We ran r2SCAN on a dilute Cr dopant in rhombohedral Rh9Ti2W (#160) and found that its solution energy of Cr is -0.33 eV, its heat of solution of chromium at its solubility limit is 0.18 eV and its lattice volume change per dissolved chromium atom is -1.5 Å^3.

We ran r2SCAN on a dilute Cr solute in TiNb5C6 (C2/m) and found that its solution energy of Cr is 0.46 eV, its heat of solution of chromium at its solubility limit is 0.46 eV and its lattice volume change per dissolved chromium atom is -3.2 Å^3.

We ran PBEsol on a dilute Cr dopant in tetragonal N3YZr2 (#139) and found that its solution energy of Cr is 0.55 eV, its heat of solution of chromium at its solubility limit is 0.97 eV and its lattice volume change per dissolved chromium atom is -10.6 Å^3.

When a dilute Cr solute in Ti2CN (P4/mmm) is calculated with r2SCAN, the solution energy of Cr is 0.34 eV, the heat of solution of chromium at its solubility limit is 0.34 eV and the lattice volume change per dissolved chromium atom is -1.7 Å^3.

When a dilute Cr solute in TiNbC2 (R-3m) is calculated with PBEsol, the solution energy of Cr is 0.63 eV, the heat of solution of chromium at its solubility limit is 0.98 eV and the lattice volume change per dissolved chromium atom is -4.5 Å^3.

We ran PBEsol on a dilute Cr dopant in rhombohedral N2Zr3 (#167) and found that its solution energy of Cr is 2.34 eV, its heat of solution of chromium at its solubility limit is 2.34 eV and its lattice volume change per dissolved chromium atom is -8.0 Å^3.

When a dilute Cr dopant in orthorhombic ordered Ta0.25Nb0.75C (#65) is calculated with r2SCAN, the solution energy of Cr is 0.32 eV, the heat of solution of chromium at its solubility limit is 0.32 eV and the lattice volume change per dissolved chromium atom is -3.0 Å^3.

When a dilute Cr dopant in orthorhombic NZr4 (#64) is calculated with r2SCAN, the solution energy of Cr is 1.30 eV, the heat of solution of chromium at its solubility limit is 1.30 eV and the lattice volume change per dissolved chromium atom is -5.5 Å^3.